Calculations on KGdThTe6 (space group Amm2) with r2SCAN+rVV10 shifted to the HSE06 gap yield a theoretical onset above band gap of 0.71 eV, an onset of direct absorption at 10 per μm of 1.52 eV and an efficiency of an ideal solar cell 0.5 μm thick by direct absorption of 5.8 %.

Calculations on ordered SrIn0.8Al0.2 (space group P4/mmm) with DFT (r2SCAN) yield an absorption of a small sphere in water (400 to 700 nm) of 28 μm²/μm³ and an absorption of a small sphere in water (700 to 1350 nm) of 7.0 μm²/μm³.

Calculations on Y2MgGa3 (space group Fmmm) with DFT (r2SCAN) yield an interband ε2 (3 eV) of 15 and an interband ε2 (5 eV) of 7.8.

With DFT (r2SCAN), we obtain for Li3BaP2 (space group C2/m) a theoretical least direct gap of 0.87 eV.